Relaxed structures from a DFT study of an N vacancy near the interface of Si2N2O on Si(001)

They can include metastable forms and reference structures, such as a clean host or a free molecule. Learned potentials proposed many of the starting structures, and made any amorphous part.

A periodic cell (H8N49O25Si161, net moment 1 μB), relaxed in HSE06:
243
Lattice="11.5491 0 0 0 11.5491 0 -0.0578 0.2343 28.0609" pbc="T T T"
O 7.33 7.477 0.102
N 11.313 0.193 0.151
N 3.491 3.301 0.357
Si 9.499 3.887 0.736
Si 6.543 11.466 0.661
Si 1.358 0.306 0.894
Si 5.089 3.671 0.923
Si 5.884 7.607 0.893
Si 1.341 7.757 0.924
Si 9.697 0.081 0.975
Si 10.46 7.792 1.021
Si 2.073 4.002 1.137
Si 5.813 1.788 2.105
Si 9.619 5.848 2.099
Si 5.959 9.636 2.103
Si 1.88 9.794 2.054
Si 5.587 5.682 2.201
Si 9.531 2.039 2.256
Si 9.749 9.67 2.265
Si 1.661 2.068 2.407
Si 1.92 5.964 2.366
Si 3.892 9.754 3.38
Si 3.803 1.905 3.477
Si 7.643 5.798 3.461
Si 7.624 1.979 3.59
Si 11.475 5.765 3.606
Si 7.779 9.614 3.579
Si 0.083 9.743 3.629
Si 3.823 5.919 3.695
Si 11.36 2.034 3.751
Si 3.828 0.042 4.886
Si 3.832 3.869 4.865
Si 7.673 3.924 4.903
Si 7.681 7.697 4.917
Si 11.532 7.758 4.922
Si 3.866 7.893 4.914
Si 7.697 11.578 4.916
Si 11.512 0.072 5.022
Si 11.478 3.94 5.056
Si 5.742 3.933 6.249
Si 1.929 0.074 6.299
Si 5.756 0.063 6.258
Si 1.933 3.891 6.272
Si 9.543 3.933 6.343
Si 9.603 7.748 6.301
Si 1.925 7.787 6.273
Si 5.767 7.802 6.302
Si 9.577 11.598 6.339
Si 5.764 2.011 7.613
Si 1.946 5.827 7.608
Si 5.738 5.84 7.635
Si 1.927 1.999 7.657
Si 9.584 1.996 7.673
Si 9.588 5.84 7.692
Si 1.904 9.703 7.656
Si 5.765 9.727 7.664
Si 9.578 9.678 7.686
Si -0.015 2.009 8.998
Si 3.853 2.031 8.998
Si 7.66 2.013 9.019
Si 0.018 5.806 8.976
Si 3.828 5.824 9.013
Si 7.652 5.838 9.029
Si -0.015 9.703 9.018
Si 3.834 9.725 9.021
Si 7.66 9.73 9.055
Si 0.017 7.731 10.309
Si 3.833 7.764 10.327
Si -0.012 0.105 10.366
Si 3.845 0.136 10.37
Si 7.666 0.127 10.413
Si 0.003 3.91 10.396
Si 3.826 3.915 10.419
Si 7.669 3.911 10.418
Si 7.649 7.773 10.356
Si 9.628 7.743 11.618
Si 9.622 0.122 11.734
Si 1.92 0.182 11.723
Si 5.726 7.742 11.706
Si 1.925 7.774 11.685
Si 5.735 0.144 11.779
Si 1.902 3.914 11.813
Si 5.742 3.898 11.796
Si 9.624 3.91 11.764
Si 9.644 9.662 12.938
Si 1.916 9.757 12.944
Si 9.591 5.886 13.048
Si 5.704 9.691 12.99
Si 5.756 5.838 13.114
Si 1.932 5.891 13.107
Si 9.669 2.003 13.184
Si 1.9 2.016 13.262
Si 5.729 2.03 13.262
Si 7.688 9.557 14.191
Si 3.776 9.72 14.335
Si 0.016 9.835 14.275
Si 11.507 6.016 14.383
Si 7.745 1.982 14.533
Si 3.857 5.827 14.503
Si 7.696 5.826 14.455
Si 3.796 2.008 14.713
Si -0.016 2.054 14.697
Si 7.694 11.391 15.56
Si 3.782 7.828 15.715
Si 7.619 7.786 15.743
Si 0.007 8.014 15.673
Si 0.013 4.215 15.841
Si 7.838 3.957 15.893
Si 3.798 11.459 15.91
Si 11.463 11.496 15.941
Si 3.812 4.037 16.082
Si 5.874 10.736 16.848
Si 9.587 8.254 16.913
Si 1.876 7.873 17.105
Si 5.654 8.216 17.054
Si 5.915 3.775 17.213
Si 9.388 11.154 17.152
Si 9.753 4.471 17.312
Si 1.8 4.665 17.33
Si 1.837 11.09 17.287
O 9.303 1.056 17.968
N 1.948 9.431 18.021
N 9.15 9.627 18.046
N 1.71 6.315 18.052
N 6.141 2.301 18.207
H 10.062 3.39 18.269
O 5.279 7.313 18.419
O 1.456 3.517 18.471
Si 9.807 6.625 18.478
Si 6.203 0.617 18.621
N 1.917 0.675 18.609
N 6.274 4.77 18.644
N 8.284 7.192 19.083
Si 8.859 1.522 19.447
Si 1.709 2.229 19.409
Si 5.441 6.038 19.436
Si 6.647 3.332 19.499
Si 8.325 8.891 19.455
N 4.89 11.394 19.458
Si 3.326 0.409 19.666
Si 1.161 6.555 19.719
N 11.068 7.082 19.661
Si 1.772 9.415 19.741
N 7.504 0.553 19.824
O 6.842 9.484 19.84
N 3.358 2.111 19.922
H 7.902 6.721 19.897
N 8.254 3.078 19.96
N 4.082 5.172 20.067
O 0.193 9.638 20.097
O 10.111 1.181 20.412
N 2.255 7.87 20.407
Si 5.532 10.209 20.575
N 2.643 10.639 20.59
Si 4.107 3.439 20.668
Si 10.866 8.428 20.744
O 5.703 3.143 20.822
N 1.317 5.285 20.804
O 6.18 6.615 20.813
N 0.803 2.465 20.931
N 9.229 8.805 20.943
Si 2.955 5.449 21.322
Si 7.503 0.386 21.54
Si 10.845 2.034 21.58
Si 8.459 3.28 21.68
O 10.071 3.473 21.798
Si 1.317 3.866 21.805
N 3.037 3.84 21.902
Si 3.262 7.978 21.92
N 6.005 11.243 21.903
H 7.728 4.452 22.147
Si 5.685 7.422 22.166
O -0.018 8.202 22.207
Si 2.524 10.744 22.268
N 8.646 10.96 22.326
N 8.07 1.778 22.465
Si 8.588 9.271 22.465
O 3.624 0.234 22.735
N 2.903 6.477 22.668
N 6.968 8.54 22.685
O 1.13 11.31 22.83
N 2.82 9.237 22.988
Si 5.154 0.368 23.195
N 10.767 1.329 23.17
Si 9.128 0.683 23.386
N 5.17 2.067 23.407
H 6.027 2.591 23.489
N 0.762 4.203 23.458
N 5.326 6.263 23.508
H 6.58 9.012 23.502
Si 11.085 8.081 23.754
Si 0.816 0.981 23.86
O 7.928 6.109 23.873
N 9.662 9.089 23.898
N 2.167 2.061 23.966
N 10.531 6.501 23.969
Si 3.727 5.879 24.073
Si 3.837 2.554 24.321
Si 11.303 5.091 24.442
N 3.438 4.237 24.499
Si 6.515 5.945 24.631
Si 2.283 9.323 24.627
Si 1.837 3.598 24.681
Si 9.19 5.953 24.835
N 0.913 8.226 24.813
N 5.434 11.35 24.778
H 1.914 10.681 24.902
N 8.513 11.564 24.892
N 9.848 4.362 25.035
H 5.202 10.41 25.068
O 6.607 4.452 25.25
Si 9.155 10.015 25.268
O 0.539 0.602 25.416
N 3.192 6.735 25.473
O 6.395 7.09 25.789
O 3.502 9.242 25.76
N 0.661 5.521 25.886
Si 1.493 6.983 25.882
N 4.099 2.013 25.979
Si 5.418 0.944 26.061
O 8.021 9.186 26.097
N 6.854 1.935 26.15
N 9.796 1.726 26.309
O 8.885 6.691 26.25
O 10.358 10.455 26.281
Si 8.257 0.971 26.363
N 1.586 3.185 26.351
Si 10.956 0.434 26.525
Si 9.754 3.422 26.457
Si 6.882 3.596 26.62
Si 7.659 7.701 26.602
Si 3.533 7.904 26.694
Si 2.918 2.395 27.153
Si 0.788 4.401 27.259
N 8.368 3.844 27.396
N 1.948 7.684 27.401
O 5.462 11.616 27.442
O 5.774 4.204 27.583
N 10.779 3.974 27.705
H 9.998 8.163 27.671
O 2.392 0.978 27.802
O 4.672 7.968 27.798
N 8.143 0.277 27.999

A periodic cell (H8N49O25Si161, charge -1), relaxed in HSE06:
243
Lattice="11.5491 0 0 0 11.5491 0 -0.0578 0.2343 28.0609" pbc="T T T"
O 7.336 7.479 0.104
N 11.312 0.181 0.153
N 3.492 3.301 0.358
Si 6.542 11.457 0.648
Si 9.507 3.878 0.738
Si 1.355 0.307 0.891
Si 5.09 3.665 0.923
Si 5.89 7.603 0.891
Si 1.352 7.761 0.911
Si 9.696 0.072 0.971
Si 10.468 7.79 1.02
Si 2.074 4.005 1.133
Si 5.812 1.78 2.101
Si 9.625 5.845 2.096
Si 5.961 9.633 2.102
Si 1.882 9.796 2.053
Si 5.592 5.678 2.2
Si 9.534 2.032 2.257
Si 9.752 9.665 2.266
Si 1.661 2.071 2.404
Si 1.925 5.969 2.36
Si 3.894 9.754 3.379
Si 3.801 1.903 3.475
Si 7.648 5.796 3.459
Si 7.623 1.975 3.587
Si 11.481 5.767 3.603
Si 7.78 9.613 3.578
Si 0.087 9.743 3.63
Si 3.827 5.919 3.692
Si 11.361 2.033 3.752
Si 3.828 0.042 4.886
Si 3.832 3.87 4.863
Si 7.675 3.922 4.901
Si 7.682 7.696 4.917
Si 11.534 7.758 4.922
Si 3.867 7.893 4.913
Si 7.698 11.577 4.916
Si 11.514 0.072 5.024
Si 11.48 3.941 5.054
Si 5.743 3.934 6.247
Si 1.93 0.075 6.301
Si 5.757 0.064 6.258
Si 1.934 3.892 6.272
Si 9.545 3.934 6.341
Si 9.604 7.75 6.301
Si 1.927 7.788 6.274
Si 5.769 7.803 6.302
Si 9.578 11.599 6.34
Si 5.765 2.014 7.613
Si 1.946 5.829 7.61
Si 5.738 5.842 7.635
Si 1.928 2.001 7.658
Si 9.585 1.999 7.673
Si 9.588 5.842 7.692
Si 1.905 9.704 7.659
Si 5.765 9.729 7.664
Si 9.579 9.68 7.687
Si -0.014 2.012 9.001
Si 3.854 2.034 8.999
Si 7.66 2.018 9.02
Si 0.017 5.808 8.978
Si 3.828 5.827 9.015
Si 7.651 5.841 9.029
Si -0.015 9.705 9.021
Si 3.835 9.728 9.023
Si 7.66 9.733 9.056
Si 0.014 7.734 10.313
Si 3.834 7.767 10.33
Si -0.012 0.108 10.369
Si 3.847 0.14 10.371
Si 7.666 0.132 10.414
Si 0.002 3.914 10.4
Si 3.826 3.919 10.421
Si 7.668 3.916 10.42
Si 7.647 7.776 10.356
Si 9.623 7.749 11.622
Si 9.621 0.127 11.736
Si 1.921 0.185 11.724
Si 5.726 7.747 11.71
Si 1.924 7.777 11.687
Si 5.736 0.149 11.782
Si 1.902 3.918 11.817
Si 5.741 3.903 11.801
Si 9.622 3.916 11.768
Si 9.639 9.668 12.941
Si 1.918 9.76 12.946
Si 5.707 9.696 12.993
Si 5.753 5.844 13.121
Si 1.932 5.896 13.112
Si 9.586 5.893 13.052
Si 9.664 2.009 13.188
Si 1.899 2.02 13.264
Si 5.727 2.034 13.266
Si 7.687 9.567 14.203
Si 3.779 9.725 14.336
Si 0.014 9.845 14.272
Si 11.504 6.029 14.383
Si 7.741 1.984 14.541
Si 3.855 5.833 14.514
Si 7.691 5.832 14.463
Si 3.794 2.01 14.718
Si -0.018 2.063 14.696
Si 7.68 11.397 15.579
Si 3.789 7.839 15.723
Si 0.011 8.028 15.673
Si 0.008 4.229 15.838
Si 7.622 7.794 15.752
Si 7.829 3.959 15.899
Si 3.799 11.459 15.912
Si 11.454 11.506 15.937
Si 3.808 4.037 16.09
Si 9.595 8.264 16.917
Si 5.863 10.736 16.878
Si 1.881 7.901 17.11
Si 5.659 8.224 17.07
Si 5.909 3.757 17.229
Si 9.384 11.16 17.163
Si 9.747 4.479 17.31
Si 1.792 4.693 17.33
Si 1.832 11.115 17.281
O 9.311 1.06 17.977
N 1.717 6.34 18.046
N 1.938 9.46 18.016
N 9.157 9.631 18.042
N 6.14 2.286 18.213
H 10.056 3.39 18.256
O 5.292 7.295 18.411
O 1.421 3.559 18.469
Si 9.817 6.631 18.478
N 1.913 0.734 18.559
N 6.265 4.757 18.648
Si 6.174 0.596 18.67
N 8.288 7.196 19.062
Si 1.693 2.262 19.394
Si 5.451 6.036 19.448
Si 8.851 1.518 19.458
Si 6.639 3.32 19.507
Si 8.297 8.899 19.457
N 4.855 11.408 19.479
Si 3.308 0.446 19.655
Si 1.187 6.586 19.727
N 11.076 7.07 19.658
Si 1.764 9.439 19.747
N 7.504 0.552 19.824
O 6.841 9.508 19.813
N 3.338 2.156 19.901
H 7.896 6.722 19.87
N 8.249 3.08 19.968
N 4.079 5.195 20.082
O 0.17 9.618 20.072
O 10.114 1.187 20.415
N 2.288 7.898 20.396
Si 5.373 10.055 20.6
N 2.521 10.741 20.569
Si 4.095 3.464 20.667
Si 10.856 8.415 20.737
O 5.688 3.146 20.825
N 1.327 5.311 20.809
O 6.22 6.588 20.814
N 0.792 2.491 20.925
N 9.22 8.776 20.942
Si 2.959 5.483 21.351
Si 7.466 0.34 21.533
Si 10.842 2.041 21.585
Si 8.442 3.258 21.691
O 10.053 3.468 21.821
Si 1.318 3.888 21.798
N 3.035 3.859 21.912
Si 3.411 8.018 21.886
N 5.979 11.216 21.891
H 7.705 4.422 22.17
Si 5.693 7.377 22.178
O -0.015 8.195 22.196
Si 2.531 10.761 22.247
N 8.634 10.934 22.32
N 8.062 1.748 22.455
Si 8.577 9.247 22.46
O 3.606 0.283 22.707
N 2.908 6.519 22.681
N 6.968 8.514 22.693
O 1.132 11.267 22.874
N 2.892 9.262 22.961
Si 5.148 0.363 23.163
N 10.767 1.313 23.168
Si 9.12 0.662 23.364
N 5.177 2.063 23.417
H 6.533 9.069 23.429
H 6.031 2.595 23.475
N 0.761 4.205 23.46
N 5.344 6.193 23.516
Si 11.103 8.082 23.744
Si 0.813 0.961 23.863
O 7.939 6.097 23.891
N 9.672 9.079 23.896
N 2.159 2.049 23.972
N 10.542 6.505 23.981
Si 3.729 5.872 24.06
Si 3.837 2.547 24.313
Si 11.314 5.095 24.45
N 3.433 4.228 24.503
Si 6.525 5.91 24.64
Si 2.332 9.32 24.59
Si 1.837 3.587 24.671
Si 9.203 5.954 24.846
N 0.948 8.227 24.787
N 5.41 11.348 24.763
H 1.966 10.669 24.919
N 8.517 11.551 24.888
H 5.197 10.402 25.049
N 9.861 4.362 25.05
O 6.639 4.42 25.262
Si 9.156 10 25.258
O 0.541 0.587 25.425
N 3.206 6.708 25.488
O 3.548 9.215 25.734
O 6.398 7.051 25.807
N 0.657 5.538 25.901
Si 1.509 6.989 25.869
Si 5.41 0.931 26.046
N 4.099 2.01 25.981
O 8.018 9.172 26.09
N 6.854 1.914 26.163
N 9.796 1.714 26.317
O 8.896 6.687 26.266
O 10.348 10.441 26.29
Si 8.259 0.954 26.354
N 1.583 3.188 26.35
Si 10.952 0.418 26.523
Si 9.762 3.411 26.461
Si 6.891 3.572 26.63
Si 7.659 7.689 26.599
Si 3.551 7.892 26.683
Si 2.917 2.397 27.145
Si 0.791 4.407 27.254
N 8.377 3.826 27.409
N 1.958 7.701 27.392
O 5.458 11.603 27.435
O 5.785 4.191 27.591
N 10.788 3.962 27.713
H 9.998 8.167 27.674
O 2.39 0.983 27.806
O 4.674 7.962 27.807
N 8.144 0.262 27.999

A periodic cell (H8N49O25Si161, charge -1), relaxed in HSE06:
243
Lattice="11.5491 0 0 0 11.5491 0 -0.0578 0.2343 28.0609" pbc="T T T"
O 7.298 7.534 0.099
N 11.289 0.155 0.15
N 3.465 3.265 0.36
Si 6.529 11.442 0.66
Si 9.494 3.863 0.785
Si 1.328 0.276 0.901
Si 5.062 3.656 0.909
Si 5.855 7.611 0.891
Si 9.679 0.054 0.976
Si 1.305 7.738 0.952
Si 10.431 7.778 1.046
Si 2.055 3.983 1.138
Si 5.803 1.777 2.094
Si 9.604 5.834 2.125
Si 5.938 9.627 2.118
Si 1.857 9.776 2.072
Si 5.575 5.673 2.191
Si 9.53 2.009 2.278
Si 9.729 9.657 2.284
Si 1.644 2.049 2.408
Si 1.907 5.943 2.378
Si 3.876 9.75 3.39
Si 3.793 1.896 3.472
Si 7.623 5.789 3.467
Si 7.61 1.967 3.59
Si 11.465 5.754 3.622
Si 7.76 9.607 3.59
Si 0.067 9.733 3.646
Si 3.819 5.912 3.694
Si 11.356 2.017 3.768
Si 3.822 0.04 4.891
Si 3.829 3.862 4.863
Si 7.665 3.915 4.904
Si 7.671 7.689 4.924
Si 11.526 7.749 4.934
Si 3.86 7.885 4.917
Si 7.686 11.572 4.922
Si 11.509 0.061 5.038
Si 11.472 3.929 5.066
Si 1.929 0.072 6.307
Si 5.751 0.061 6.264
Si 1.933 3.889 6.273
Si 5.738 3.928 6.25
Si 9.534 3.929 6.344
Si 9.596 7.744 6.306
Si 1.924 7.785 6.279
Si 5.762 7.8 6.308
Si 9.569 11.596 6.344
Si 5.767 2.01 7.616
Si 1.949 5.826 7.609
Si 5.74 5.838 7.637
Si 1.931 2 7.659
Si 9.581 1.996 7.673
Si 9.587 5.838 7.693
Si 1.909 9.702 7.662
Si 5.766 9.726 7.67
Si 9.577 9.677 7.689
Si -0.014 2.016 8.992
Si 3.859 2.035 8.998
Si 7.664 2.017 9.023
Si 0.02 5.809 8.972
Si 3.832 5.827 9.013
Si 7.655 5.841 9.033
Si -0.013 9.709 9.017
Si 3.839 9.729 9.026
Si 7.664 9.733 9.061
Si 0.024 7.736 10.304
Si 3.844 7.768 10.328
Si -0.008 0.117 10.359
Si 3.856 0.144 10.37
Si 7.677 0.132 10.417
Si 0.011 3.915 10.391
Si 3.839 3.92 10.415
Si 7.68 3.914 10.422
Si 7.66 7.777 10.361
Si 9.644 7.751 11.622
Si 9.636 0.134 11.736
Si 1.925 0.202 11.71
Si 1.933 7.785 11.678
Si 5.737 7.752 11.708
Si 5.747 0.156 11.78
Si 1.914 3.922 11.801
Si 5.754 3.907 11.796
Si 9.64 3.919 11.765
Si 9.669 9.674 12.938
Si 1.922 9.779 12.922
Si 5.718 9.704 12.988
Si 5.777 5.847 13.112
Si 1.947 5.897 13.091
Si 9.615 5.894 13.052
Si 9.688 2.016 13.189
Si 1.917 2.033 13.254
Si 5.744 2.042 13.263
Si 7.71 9.578 14.181
Si 0.045 9.849 14.278
Si 3.776 9.753 14.311
Si -0.011 6.019 14.382
Si 7.761 2.008 14.532
Si 3.869 5.841 14.483
Si 7.718 5.844 14.455
Si 3.809 2.025 14.711
Si 0.013 2.073 14.697
Si 7.728 11.416 15.546
Si 7.661 7.811 15.733
Si 3.784 7.856 15.665
Si 0.063 8.017 15.663
Si 7.852 3.98 15.9
Si 0.038 4.228 15.854
Si -0.029 11.521 15.942
Si 3.82 11.475 15.907
Si 3.824 4.06 16.068
Si 5.905 10.773 16.834
Si 9.651 8.264 16.887
Si 5.661 8.243 16.98
Si 1.919 7.867 17.119
Si 9.444 11.204 17.12
Si 5.916 3.814 17.211
Si 9.771 4.497 17.318
Si 1.829 4.661 17.349
Si 1.885 11.085 17.32
O 9.316 1.098 17.944
N 2.007 9.42 18.039
N 9.273 9.664 17.983
N 1.743 6.311 18.064
N 6.126 2.348 18.202
H 10.103 3.407 18.259
O 5.186 7.283 18.259
O 1.515 3.489 18.472
Si 9.843 6.655 18.486
Si 6.211 0.66 18.613
N 6.254 4.816 18.636
N 1.962 0.654 18.651
N 8.329 7.27 19.059
Si 8.871 1.605 19.416
Si 1.753 2.216 19.444
Si 5.362 6.085 19.377
Si 8.446 8.974 19.403
N 4.926 11.364 19.432
Si 6.647 3.381 19.497
Si 3.376 0.388 19.71
Si 1.19 6.546 19.746
N 11.102 7.095 19.665
O 7.02 9.678 19.698
N 7.502 0.677 19.808
Si 1.848 9.389 19.77
N 8.272 3.169 19.932
H 7.876 6.828 19.853
N 3.396 2.091 19.974
N 4.079 5.166 20.092
O 0.278 9.649 20.119
O 10.119 1.242 20.377
N 2.27 7.838 20.441
Si 5.659 10.211 20.547
O 6.03 6.894 20.629
N 2.734 10.597 20.631
Si 4.126 3.444 20.711
O 5.731 3.169 20.833
N 1.34 5.27 20.819
Si 10.924 8.452 20.75
N 0.826 2.465 20.942
N 9.32 8.922 20.896
Si 2.979 5.451 21.383
Si 7.503 0.498 21.521
Si 10.849 2.067 21.567
Si 5.571 8.137 21.635
Si 8.48 3.365 21.661
O 10.098 3.519 21.77
Si 1.327 3.865 21.833
N 3.05 3.832 21.943
N 6.018 11.338 21.861
Si 3.21 7.931 22.033
H 7.773 4.556 22.121
O -0.017 8.173 22.226
Si 2.528 10.719 22.307
N 8.65 11.054 22.279
Si 8.595 9.37 22.401
N 8.077 1.871 22.458
N 7.031 8.564 22.566
N 2.84 6.444 22.748
O 1.113 11.31 22.794
O 3.631 11.732 22.815
N 2.741 9.215 23.047
H 7.25 7.735 23.121
Si 5.178 0.379 23.198
N 10.754 1.356 23.153
Si 9.112 0.743 23.375
N 5.124 2.078 23.424
H 5.953 2.65 23.485
N 0.711 4.179 23.474
N 5.246 6.013 23.58
Si 0.78 0.959 23.842
Si 11.041 8.07 23.762
O 7.866 6.191 23.917
N 9.633 9.117 23.854
N 2.115 2.029 23.973
N 10.477 6.493 23.99
Si 3.719 5.814 24.145
Si 3.779 2.534 24.339
Si 11.253 5.08 24.454
N 3.338 4.184 24.586
Si 1.763 3.55 24.712
Si 6.429 5.882 24.651
Si 2.214 9.315 24.681
N 5.502 11.357 24.767
Si 9.128 5.954 24.865
N 0.843 8.212 24.857
H 1.831 10.673 24.927
N 8.5 11.594 24.873
H 5.575 10.375 24.986
N 9.796 4.361 25.071
Si 9.101 10.019 25.231
O 6.784 4.421 25.3
O 0.471 0.57 25.392
N 3.131 6.71 25.526
O 6.341 7.031 25.842
O 3.414 9.242 25.823
N 0.622 5.487 25.902
Si 1.444 6.959 25.908
N 4.054 1.943 25.985
O 7.965 9.177 26.045
Si 5.399 0.91 26.071
N 6.823 1.914 26.215
N 9.769 1.724 26.341
O 8.861 6.704 26.287
O 10.285 10.444 26.284
Si 8.234 0.962 26.37
N 1.515 3.115 26.386
Si 10.912 0.412 26.52
Si 9.72 3.422 26.497
Si 7.603 7.697 26.586
Si 6.887 3.576 26.666
Si 3.476 7.885 26.721
Si 2.881 2.35 27.156
Si 0.761 4.373 27.269
N 1.885 7.662 27.436
O 5.445 11.566 27.449
N 8.351 3.806 27.484
O 5.732 4.201 27.567
N 10.757 3.97 27.741
H 9.979 8.157 27.696
O 2.374 0.933 27.824
O 4.605 7.965 27.844
N 8.128 0.245 28.008
